Calculations on an O atom (neighbours Ga at 1.89 Å (which has 4 O), Ga at 1.94 Å (4 O), Zn at 2.05 Å (4 O), Zn at 2.12 Å (4 O); 1.91 Å from the defect) at an O vacancy (charge +1; the missing O was bonded to 1 In, 1 Ga and 1 Zn; nearest metals Ga at 1.6 Å, Zn at 1.8 Å, In at 2.0 Å, Zn at 3.4 Å and In at 3.4 Å) in a-InGaZnO4 cooled at a rate of 3 × 10¹² K/s with LAK on r2SCAN geometries (remark: a learned potential made the glass; this form is never the stable one in HSE06) yield a local s spin magnetization inside the PAW sphere of 0.012 electrons and an α minus β p-electron population in the atom's PAW sphere of 0.063 electrons. With transition-state theory on optB88-vdW//r2SCAN+rVV10, we obtain for tetrakis(dimethylamido)hafnium adsorbed on a full inhibitor layer of 2,2,6,6-tetramethyl-3,5-heptanedione (enol) (bound by Hthd → C11H19O2* + ½ H2; 1.9 per nm²), less one molecule per cell, on clean (0001) facet of Ru (supercell area of 1.57 nm²) (remark: not checked against measurements; with estimated vibrations) an activation energy of non-dissociative desorption at 250 °C (Arrhenius) of 1.47 eV, a log10 of the molecular desorption rate constant in s⁻¹ at 150 °C of 6.0, a log10 of the molecular desorption rate constant in s⁻¹ at 250 °C of 9.4 and a log10 of the molecular desorption rate constant in s⁻¹ at 350 °C of 11.7. With rev-vdW-DF2, we obtain for Sb_6 on clean monoclinic HfO2(-111) (lowest total energy among the structures sampled, no cluster-surface reaction) (remark: the same calculation in r2SCAN+rVV10 missed its lab check; a larger cell may hold a lower, longer shape) an average adatom–adatom binding energy per atom of the cluster, isolated-adatom reference (positive = attractive) of 1.42 eV, a reaction energy for cluster(N) → cluster(N−1) + isolated adatom, all adsorbed of 2.19 eV, a cohesive energy per atom of the adsorbed cluster, including its bonding to the surface, vs. free atoms (positive = bound) of 2.66 eV, a splitting energy into 4-atom + 2-atom adsorbed clusters of 0.96 eV and a splitting energy into 3-atom + 3-atom adsorbed clusters of 0.99 eV. With DFT-HSE06, we obtain for V_N-Sc_Ga in wurtzite GaN (total magnetic moment 1 μB for q = +2 and 0 μB for q = +1) a transition level ε(2+/+) measured from the VBM of 0.38 eV and a transition level ε(2+/+) measured down from the CBM of 2.83 eV. Calculations on the reaction SiHOCH(CH2N(CH3)2)(CH3)* → dmap* + SiH* on Ni/Si-terminated NiSi(111) (dmap: 1-dimethylamino-2-propoxide) with rev-vdW-DF2 (remark: the saddle has no imaginary mode on a rigid slab; the barrier may be too low, as DFT didn't follow the whole path) yield an O-Si bond length in the transition state (breaking bond) of 2.15 Å, a q_Bader(ads) at the TS of -0.52 e and a ZPE difference between transition state and initial state of -0.02 eV. With PBE0-D3(BJ)//ωB97X-D3(BJ), we obtain for the gas-phase dissociation isoprene → CH3CCH2 + C2H3 (parent molecule: 2-methyl-1,3-butadiene) (remark: not checked against measurements) a dissociation energy at 0 K of 4.69 eV. Calculations on diffusion of interstitial Pt in alpha-quartz SiO2 (path: the lowest for long-range travel along one line, charge 0) with DFT-PBEsol (remark: a rival form or path lies close; not checked against measurements) yield a lowest principal component of the activation elastic dipole tensor, transition state minus the orientation average of the ground state (positive if the crystal expands) of -2.9 eV, an intermediate principal component of the activation elastic dipole, saddle point minus orientation-averaged ground state (positive if it expands the crystal) of 0.0 eV and a largest eigenvalue of ΔPij = Pij(saddle) − ⟨Pij(ground state)⟩ averaged over orientations (positive for lattice expansion) of 2.3 eV. With RPBE, we obtain for the Σ57 (445)[1-10] symmetric tilt grain boundary in CsCl-type RuAl (remark: not checked against measurements) a grain boundary energy of 1.457 J/m². Calculations on the reaction CHOH* → HCO* + H* on Cu(111) with optB88-vdW//rev-vdW-DF2 (remark: the same calculation in rev-vdW-DF2 missed its lab check) yield a transition-state energy relative to the adsorbed reactant of 0.66 eV. Calculations on 1/6[11-2](111) slip in BeSe (F-43m) (twinning GSFE path, glide set, starting from a crystal with an intrinsic stacking fault on the adjacent plane) with DFT-r2SCAN yield a magnitude of the slip vector of 2.108 Å. With LAK on r2SCAN geometries, we obtain for an In atom (with a share of the trapped electrons; neighbours O at 2.21, 2.22, 2.24, 2.40 and 2.46 Å; nearest metal Zn at 3.02 Å; 2.93 Å from the defect) at interstitial H (charge -1; as a hydroxyl; nearest metals In at 2.6 Å, Zn at 2.6 Å, In at 2.6 Å, Zn at 2.7 Å and In at 2.9 Å) in In-Zn-O in the amorphous phase (In:Zn at. ratio 1:1) (remark: such values missed their lab check, which had only other elements; a learned potential made the glass; it may ionize in a larger cell; metals trap two of the electrons, and in HSE06 such forms are almost never as stable as charge +1) a C_Q(¹¹⁵In) of 194 MHz and an EFG asymmetry parameter η of 0.34. With RPBE//r2SCAN+rVV10, we obtain for the reaction N-H* + GaMe3 → N-GaMe2* + CH4 (first ligand exchange) on β-Si3N4(0001) with 6.0 surface NH2 and 6.0 surface NH species per square nanometre (surface supercell of 1.50 nm²) (remark: not checked against measurements) a binding energy before reaction (negative if bound) of -0.09 eV, a reaction energy after desorption of the gaseous product, relative to the separated reactants of -0.48 eV, an energy of reaction from isolated reactants to adsorbed products, before any product desorbs of -0.32 eV and a ΔE_des of the gaseous product of -0.15 eV. With r2SCAN+rVV10, we obtain for an unsupported (100) nanosheet comprising 8 cationic layers of t-ZrO2 (P42/nmc) (orientation given for a 3.6 × 3.6 × 5.2 Å bulk cell, each surface carrying 1 adsorbed HCl per 37 Å²) (remark: not checked against measurements) a surface energy per unit area (mean of both faces, relative to the crystal and free HCl at 0 K) of 0.71 J/m², an energy above the monoclinic bulk (space group P21/c), with HCl referenced to the free molecule at 0 K of 269.4 meV per cation and a total energy of the corresponding bulk phase relative to the bulk m-phase (P21/c) of 60.9 meV per cation. Calculations on Zr on Ta's site in amorphous Ru50Ta50 (mean over sites) with DFT-r2SCAN (remark: not checked against measurements; a learned potential made the glass; only 2 sites gave a value) yield an E_sub (vs. bulk Zr and bulk Ta) of -0.19 eV. Calculations on gaseous TaCl3(OMe)⁻ (anion of: trichloro(methoxo)tantalum) with ωB97M-V//ωB97X-D3(BJ) (remark: spin-contaminated) yield a multiplicity of the electronic ground state of 1. Calculations on Al(acac)Cl2 adspecies on the (110) surface of Al/Rh-terminated RhAl (acac: acetylacetonate) with detailed balance with unit sticking on optB88-vdW//rev-vdW-DF2 (remark: the same calculation in rev-vdW-DF2 missed its lab check on binding energies) yield a lg(k_des/s⁻¹) at T = 200 °C of 3.1, a lg(k_des/s⁻¹) at T = 300 °C of 6.1 and a lg(k_des/s⁻¹) at T = 400 °C of 8.2. Calculations on a C atom (in CH3; bonded to 3 H, and to 3 Mo of the surface) of reacted SiMe2(NMe2)2 (split into C5H15N2Si (on Mo) and CH3 (on Mo)) on uncovered (110) face of molybdenum (surface coverage 0.89 nm⁻²) with RPBE ΔSCF on r2SCAN+rVV10 geometries (remark: its lab check passed, but had no case like this; other products may be lower) yield a binding energy of the C 1s photoemission line (zero at the Fermi level, calibrated using one measured line) of 284.32 eV. With LAK + Boltzmann transport with a constant mean free path, we obtain for YTe2 (P4/nmm) (geometry optimized at the r²SCAN level) (remark: not checked against measurements; without dispersion, so weakly bound layers or chains may lie too far apart) a transverse ordinary magnetoresistance Δρ/ρ0 (three-axis mean, B × mean free path = 100 T·nm) of 1.4 %, a transverse ordinary magnetoresistance Δρ/ρ0 (three-axis mean, B × mean free path = 1000 T·nm) of 62 %, a longitudinal orbital magnetoresistance Δρ/ρ at Bℓ = 100 T nm, averaged over three axes of 0.17 % and a longitudinal orbital magnetoresistance Δρ/ρ at Bℓ = 1000 T nm, averaged over three axes of 3.1 %. Calculations on the gas-phase reaction MoHF4 → MoF3 + HF with PBE0-D3(BJ) (remark: not checked against measurements) yield an enthalpy of reaction at 298 K of 50.2 kJ/mol and a reaction entropy ΔSr (298 K, 1 bar) of 146 J/(mol K). With PBE0-D3(BJ)/SMD//B3LYP-D4, we obtain for Si(OCH3)(OSiH3)3 + H2O → Si(OH)(OCH3)(OSiH3)2 + SiH3(OH) (in water) (1 M in pure H2O, no dissociation, no explicit solvent waters) (remark: checked against only a few measurements) a G(products) − G(reactants) at 25 °C of 6.6 kJ/mol. With RPBE at r2SCAN's lattice, we obtain for O_i in 4H-SiC (4H host, defect with charge 0 and Cs point-group symmetry) an O-C bond distance at the defect site of 1.419 Å. Calculations on the Si–Si bond-breaking reaction of Si(OH)3-SiH3, a cluster model for silicon, with HF plus HCl in water (3 additional explicit water molecules, 1 M preassociated etchant, associative pathway) with ωB97M-V/C-PCM//B3LYP-D4 (remark: this method missed its lab check) yield a Δ‡G at 25 °C (greatest increase from the reactants or any preceding local minimum) of 107.0 kJ/mol and a log10 of the per-bond transition state theory rate in s⁻¹ at 25 °C with 1 M preformed etchant complex of -6.0. Calculations on the reaction CoCp(CO)2* → Co(cyclo[CCHCHCHCH])(CO)2* + H* on Co(0001) with harmonic transition-state theory on RPBE//rev-vdW-DF2 (remark: a lower path, on which other bonds change too, may exist) yield a 200 °C forward rate constant, log10(k/s⁻¹) of 3.1, a 300 °C forward rate constant, log10(k/s⁻¹) of 4.9, a 400 °C forward rate constant, log10(k/s⁻¹) of 6.1, a lg(k_rev/s⁻¹) at 300 °C, site-normalised, unit coverages of 7.4 and a log10 of the reactive sticking probability at 300 °C of -10.1. With transition-state theory on HSE06-D3(BJ)//r2SCAN+rVV10, we obtain for the reaction [C4H9O3P]H* + MoO2Cl2 → [C4H9O3P]MoO2Cl* + HCl at a full inhibitor layer of butylphosphonic acid (bound by BuPO3H2 + OH* → PC4H10O3* + H2O; 3.4 per nm²) on amorphous TiO2 with 4.1 OH/nm² (supercell area 1.46 nm², p_gas = 10 Pa) (remark: not checked against measurements; a chelated product may be lower; from a constrained structure, not a true saddle; one patch of a glass that a learned potential made; the products lie above the transition state; the separated products may be too high; with estimated vibrations) a log10 of the site-normalised net rate (s⁻¹) at 250 °C, parallel reactions not considered of -0.6, a log10 of the site-normalised net rate (s⁻¹) at 400 °C, parallel reactions not considered of 0.0 and a log10 of the site-normalised net rate (s⁻¹) at 550 °C, parallel reactions not considered of 0.4. Calculations on a Zn atom (bonded to 3 O; to 4 O without the defect; 1.72 Å from the defect) at an O vacancy (charge 0; the missing O was bonded to 1 In and 3 Zn; nearest metals Zn at 1.5 Å, Zn at 1.7 Å, In at 1.9 Å, Zn at 2.5 Å and Zn at 3.6 Å) in amorphous In-Ga-Zn-O (In:Ga:Zn = 1:1:4) with DFT-r2SCAN (remark: not checked against measurements; a learned potential made the glass; with the core hole its sign may differ) yield an initial-state ΔBE(Zn 1s) vs. the Zn mean in the defect-free film of 0.49 eV and a ΔEB(Zn 1s, initial state) with respect to the same site in the defect-free cell of 0.69 eV. With B2GP-PLYP-D3(BJ)//ωB97X-D3(BJ), we obtain for ReO2F → ReO2 + F (gas phase) (remark: not checked against measurements) a dissociation energy at 0 K of 6.14 eV. Calculations on AsBr2 → AsBr + Br (gas phase) with B2GP-PLYP-D3(BJ)//ωB97X-D3(BJ) (remark: not checked against measurements) yield a dissociation energy at 0 K of 2.57 eV. Calculations on Si0.5Ge0.5(100)-(2×1) with one H per dimer atom, at an adsorbed HF amount of 1.6 nm⁻² (cell area 1.23 nm²) with HSE06//r2SCAN+rVV10 (remark: a rebuilt layer, which a real surface needn't reach; one random arrangement of the alloy; r2SCAN+rVV10 missed its lab check on level shifts) yield a change in the vacuum level from the unmodified surface, with potentials aligned deep in the slab of 0.22 eV. Calculations on non-polar orthorhombic HfO2 (space group Pbcn) doped with 6.25 cat.% Ti (coherent with the (001) plane of the polar phase at -1% biaxial strain, in its own most stable orientation, one SQS supercell (Hf30Ti2O64)) with DFT (LDA) (remark: not checked against measurements) yield a ΔE relative to the polar Pca2_1 film of 94.0 meV per formula unit. Calculations on the first transition state in the aqueous cleavage of the Si-Cl bond of Si(OH)3-Cl by water (3 further explicit waters, in pure water, associative path; at this point: Si-O forms) with ωB97M-V/SMD//B3LYP-D4 yield a Wiberg bond index (WBI) for the Si-Cl bond to the departing group of 0.71, a net atomic charge of the silicon centre from intrinsic atomic orbitals of 1.76 e, an intrinsic atomic orbital (IAO) charge of the departing chlorine of -0.47 e and a Wiberg bond index (WBI) for the incipient Si–O bond of 0.23. With PBEsol ΔSCF on r2SCAN geometries, we obtain for Ru_i in corundum (Al2O3) (charge +2, atom: O with 4 Al at 1.89 to 2.07 Å and 1 Ru at 2.05 Å, 2.0 Å from the defect) (remark: such values missed their lab check) an O 1s binding energy shift with respect to the pristine bulk of 1.23 eV. With transition-state theory on r2SCAN+rVV10, we obtain for bis(cyclopentadienyl)dimethylhafnium adsorbed on a full inhibitor layer of aniline (bound by aniline → C6H6N* + ½ H2; 2.0 per nm²), less one molecule per cell, on bare W(110) (1.48 nm² cell, gas at 10 Pa) (remark: not checked against measurements; with estimated vibrations) a log10 of the equilibrium fractional coverage by the intact molecule at 250 °C, ignoring reactions of 0.0.